- Sb (R-3m), cleavage on the (0001) plane, A7 structure: r²SCAN (remark: this method missed its lab check; leaves out plastic flow and lattice trapping) minimum Griffith mode-I fracture toughness over crack-front directions 0.112 MPa m^0.5, mode I critical stress intensity factor from the Griffith criterion, maximized over crack-front directions 0.115 MPa m^0.5